First-principles data

[RPBE on rescaled PBEsol geometries] W (space group Im3̄m, #229), ruthenium as a solute on the (110) face, unreconstructed vicinal (5 4 1̄) surface, steps along [11̄1], terrace width 11.6 Å, one Ru per 8.2 Å of step length, Ru substituting for a surface-layer W atom in the middle of the terrace: magnetic moment on the Ru atom = 0.0 μB